{"compound": "exit-channel complex of the gas-phase WO(CH3)3F + Al(CH3)3 → WO(CH3)4 + Al(CH3)2F ligand exchange", "system": "singlet", "method": "ωB97X-D3(BJ)", "entropy relative to the separated reactants at 298 K and 1 bar [J/(mol K)]": -218.6, "length of the additional O-Al bond between the two reactants [Å]": 1.87, "O–Al Mayer BO (additional inter-reactant bond)": 0.66, "Hirshfeld charge of the first reactant fragment [e]": -0.01}
{"compound": "prereaction complex for gas-phase formation of GeCl(OH)3 and HCl from GeCl2(OH)2 and H2O by protonolysis", "system": "singlet", "method": "ωB97X-D3(BJ)", "entropy relative to the separated reactants at 298 K and 1 bar [J/(mol K)]": -132.9, "Hirshfeld charge of the first reactant fragment [e]": -0.06}
{"compound": "product complex of the gas-phase ligand exchange Co(tmeda)Cl2 + Al(C2H5)3 → Co(tmeda)(C2H5)Cl + Al(C2H5)2Cl", "system": "quartet; tmeda: tetramethylethylenediamine", "method": "ωB97X-D3(BJ)", "entropy relative to the separated reactants at 298 K and 1 bar [J/(mol K)]": -198.2, "length of the additional Cl-Al bond between the two reactants [Å]": 2.31, "Cl–Al Mayer BO (additional inter-reactant bond)": 0.58, "Hirshfeld charge of the first reactant fragment [e]": 0.31, "sum of atomic spin populations over the first reactant": 2.83}
{"compound": "reactant-side complex (gas-phase ligand exchange, HfH2(CH3O)2 + BH3 → HfH3(CH3O) + BH2OCH3)", "system": "singlet", "method": "ωB97X-D3(BJ)", "entropy relative to the separated reactants at 298 K and 1 bar [J/(mol K)]": -156.4, "length of the additional Hf-B bond between the two reactants [Å]": 2.33, "Hf–B Mayer BO (additional inter-reactant bond)": 0.49, "length of the additional Hf-H bond between the two reactants [Å]": 2.19, "Hf–H Mayer BO (additional inter-reactant bond)": 0.22, "length of the additional H-B bond between the two reactants [Å]": 1.24}
{"compound": "the reactant complex of the gas-phase protolysis NbCl5 + CH3SH → Nb(CH3S)Cl4 + HCl", "system": "singlet", "method": "ωB97X-D3(BJ)", "entropy relative to the separated reactants at 298 K and 1 bar [J/(mol K)]": -154.9, "Hirshfeld charge of the first reactant fragment [e]": -0.23}
{"compound": "exit-channel complex of the gas-phase Nb(CH3)3Cl2 + Zn(C2H5)2 → Nb(C2H5)(CH3)3Cl + Zn(C2H5)Cl ligand exchange", "system": "singlet", "method": "ωB97X-D3(BJ)", "entropy relative to the separated reactants at 298 K and 1 bar [J/(mol K)]": -207.7, "length of the additional Nb-C bond between the two reactants [Å]": 2.63, "Nb–C Mayer BO (additional inter-reactant bond)": 0.18, "length of the additional Nb-H bond between the two reactants [Å]": 2.21, "Nb–H Mayer BO (additional inter-reactant bond)": 0.16, "length of the additional Cl-Zn bond between the two reactants [Å]": 2.32}
{"compound": "product complex of the gas-phase ligand exchange Rh(hfac)(CO)2 + SiH2Cl2 → RhH(CO)2 + SiHCl2OC(CF3)(CHC(CF3)(O))", "system": "singlet; hfac: hexafluoroacetylacetonate", "method": "ωB97X-D3(BJ)", "entropy relative to the separated reactants at 298 K and 1 bar [J/(mol K)]": -172.7, "Hirshfeld charge of the first reactant fragment [e]": -0.08}
{"compound": "exit-channel complex of the gas-phase Hf(CH3)F3 + Al(CH3)3 → Hf(CH3)2F2 + Al(CH3)2F ligand exchange", "system": "singlet", "method": "ωB97X-D3(BJ)", "entropy relative to the separated reactants at 298 K and 1 bar [J/(mol K)]": -156.3, "length of the additional F-Al bond between the two reactants [Å]": 1.83, "F–Al Mayer BO (additional inter-reactant bond)": 0.57, "Hirshfeld charge of the first reactant fragment [e]": 0.00}
{"compound": "the reactant complex of the gas-phase ligand exchange NiCl2 + SiH2Cl2 → NiHCl + SiHCl3", "system": "triplet", "method": "ωB97X-D3(BJ)", "entropy relative to the separated reactants at 298 K and 1 bar [J/(mol K)]": -133.2, "length of the additional Ni-Cl bond between the two reactants [Å]": 2.39, "Ni–Cl Mayer BO (additional inter-reactant bond)": 0.41, "Hirshfeld charge of the first reactant fragment [e]": -0.16, "sum of atomic spin populations over the first reactant": 1.94}
{"compound": "product complex of the gas-phase abstraction Rh(EtCp)(CO)2 + O → Rh(cyclo[C(CH2CH2)CHCHCHCH])(CO)2 + OH", "system": "triplet", "method": "ωB97X-D3(BJ)", "entropy relative to the separated reactants at 298 K and 1 bar [J/(mol K)]": -107.7, "length of the additional Rh-O bond between the two reactants [Å]": 2.30, "Rh–O Mayer BO (additional inter-reactant bond)": 0.64, "Hirshfeld charge of the first reactant fragment [e]": 0.44, "sum of atomic spin populations over the first reactant": 1.65}
{"compound": "product complex for the gas-phase protonolysis reaction Ir(CH3O)2F4 + CH3OH → Ir(CH3O)3F3 + HF", "system": "quartet", "method": "ωB97X-D3(BJ)", "entropy relative to the separated reactants at 298 K and 1 bar [J/(mol K)]": -149.1, "Hirshfeld charge of the first reactant fragment [e]": -0.19, "sum of atomic spin populations over the first reactant": 2.50}
{"compound": "product complex of the gas-phase reaction Mo(N(CH3)2)4 + Si(NH2)4 → Mo(NHSi(NH2)3)(N(CH3)2)3 + HN(CH3)2", "system": "singlet; second reactant: a molecular model of an amino group; surface modeled: silicon nitride", "method": "ωB97X-D3(BJ)", "entropy relative to the separated reactants at 298 K and 1 bar [J/(mol K)]": -172.5, "length of the additional Mo-N bond between the two reactants [Å]": 2.34, "Mo–N Mayer BO (additional inter-reactant bond)": 0.38, "Hirshfeld charge of the first reactant fragment [e]": 0.04}
{"compound": "the reactant complex of the gas-phase oxidative addition Ir(Me-amd)(CO) + HI → IrH(Me-amd)I(CO)", "system": "singlet; Me-amd: N,N'-dimethylacetamidinate", "method": "ωB97X-D3(BJ)", "entropy relative to the separated reactants at 298 K and 1 bar [J/(mol K)]": -144.6, "Hirshfeld charge of the first reactant fragment [e]": -0.23}
{"compound": "exit-channel complex of the gas-phase Al(C2H5)F2 + Zn(C2H5)2 → Al(C2H5)2F + Zn(C2H5)F ligand exchange", "system": "singlet", "method": "ωB97X-D3(BJ)", "entropy relative to the separated reactants at 298 K and 1 bar [J/(mol K)]": -177.4, "length of the additional F-Zn bond between the two reactants [Å]": 1.99, "F–Zn Mayer BO (additional inter-reactant bond)": 0.36, "Hirshfeld charge of the first reactant fragment [e]": -0.20}
{"compound": "prereaction complex for gas-phase formation of Zr(OH)4 and HCl from Zr(OH)3Cl and H2O by protonolysis", "system": "singlet", "method": "ωB97X-D3(BJ)", "entropy relative to the separated reactants at 298 K and 1 bar [J/(mol K)]": -145.4, "Hirshfeld charge of the first reactant fragment [e]": -0.17}